Calculated properties

compound, space group, case, functional, valence band maximum below the vacuum level [eV]
AgMg2AlS4, I-42m, "(110) surface, ending in S over 2 Mg, from the bulk band edges", r²SCAN, 6.22
Ba2FeTaO6, Fm-3m, "(111) surface, ending in half a plane of Fe over BaO3, from the bulk band edges", r2SCAN+U, 4.32
Ba₄MnSn₃O₁₂ (211), "Im-3m, #229", "terminated by a half layer of O, with Ba₂MnSnO₂ beneath, from the bulk band edges", HSE06, 7.02
9R-barium ruthenium trioxide (10-14), "R-3m, #166", "terminated by a half layer of O, with Ru beneath, from the bulk band edges", r²SCAN, 4.47
La₃AgGeS₇ (10-10), "P6₃, #173", "S-terminated, with S and La beneath, from the bulk band edges", r²SCAN, 5.91
ZnCoPdO4, Imma, "(110) surface, ending in Zn over CoPdO4, from the bulk band edges", HSE06, 5.67
C₁₃H₁₁CdCl₂NO₅ (001), "P2₁, #4", "Cl-terminated, with Cl and Cd beneath, from the bulk band edges", r2SCAN+rVV10, 7.84
MgHg₂CdS₄ (110), "I-42m, #121", "Hg₂S₂-terminated, with MgCdS₂ beneath, from the bulk band edges", r2SCAN+rVV10, 6.44
Y₂SnSe₄ (20-1), "C2/m, #12", "Se-terminated, with Y beneath, from the bulk band edges", r2SCAN+rVV10, 4.71
calcite calcium carbonate (10-14), -, "O-terminated, with CaCO beneath, from the bulk band edges", r²SCAN, 6.55
Cu2GaBS4, I-4, "(101) surface, ending in S over B, S and Ga, from the bulk band edges", HSE06, 6.25
Sr3Hf2O7, Ccce, "(010) surface, ending in O over Sr, from the bulk band edges", HSE06, 4.99
Ba2Cd(HPO4)2(H2PO4)2, P21/c, "(001) surface, ending in O over O, Ba (out of BaO) and O, from the bulk band edges", HSE06, 7.51
Cu4NiSi2S7, P1, "(102) surface, ending in 1.5 Cu (out of Cu4NiSi2) over 7 S, from the bulk band edges", r²SCAN, 5.39
Ba12Cl5F19, P-62m, "(10-10) surface, ending in F over Ba, from the bulk band edges", r²SCAN, 6.54
Sr₂LaSbO₆ (001), "P2₁/c, #14", "O-terminated, with O and LaSb beneath, from the bulk band edges", HSE06, 6.09
AgInSeS (110), "Cc, #9", "Ag-terminated, with Se beneath, from the bulk band edges", r2SCAN+rVV10, 5.52
Mg2CdZn2Te5, I-4m2, "(001) surface, ending in half a plane of Zn over Te and Mg, from the bulk band edges", r2SCAN+rVV10, 5.55
Sc2V4O9, P2/c, "(001) surface, ending in V over 3 O and Sc, from the bulk band edges", r2SCAN+U, 4.30
YAgTeS (0001), "R-3m, #166", "S-terminated, with Y beneath, from the bulk band edges", HSE06, 5.91
bismuth scandium oxide (001), "C2/m, #12", "O-terminated, with Bi beneath, from the bulk band edges", HSE06, 5.80
Sr₂ZrTiO₆ (001), "I4/m, #87", "Sr₂O₂-terminated, with ZrTiO₄ beneath, from the bulk band edges", r²SCAN, 4.03
ordered Mg₀.₅Zn₀.₅S (010), "Pna2₁, #33", "MgZnS₂-terminated, with MgZnS₂, pattern: 1 of 2 that end so beneath, from the bulk band edges", r²SCAN, 6.58
Cs₃AlAs₂ (10-1), "P2₁/c, #14", "Cs-terminated, with Cs and 2 Cs beneath, from the bulk band edges", HSE06, 2.12
barium chromate(VI), "Pnma, #62", "(210) surface, O-terminated, with O and BaCrO₂ beneath, from the bulk band edges", HSE06, 8.74
AgInAl₄Se₈ (100), "C2, #5", "Se-terminated, with AlSe and AgInAl₂Se₄ beneath, from the bulk band edges", r2SCAN+rVV10, 6.10
Sr₂Cr₃O₈ (001), "P-1, #2", "Sr-terminated, with 4 O beneath, from the bulk band edges", HSE06, 2.93
luzonite-type Ga₀.₇₅Al₀.₂₅As (100), -, "terminated by a half layer of Ga, with 2 As beneath, from the bulk band edges", r²SCAN, 4.96
Bi2TeO6, Cmce, "(001) surface, ending in half a plane of O over O, from the bulk band edges", HSE06, 7.81
Ba₆Y₂Ti₄O₁₇ (10-10), "P6₃/mmc, #194", "terminated by 2 O (out of Ba₄Ti₄O₆), with 2 O, Ba₄Ti₄O₄ (out of Ba₄Ti₄O₆) and 8 O beneath, from the bulk band edges", HSE06, 6.54
lanthanum chromium oxide (001), "Pnma, #62", "terminated by 2 O, with O beneath, from the bulk band edges", r2SCAN+U, 5.26
MgNi4O8, R-3m, "(10-11) surface, ending in O over O and MgNi2, from the bulk band edges", HSE06, 7.19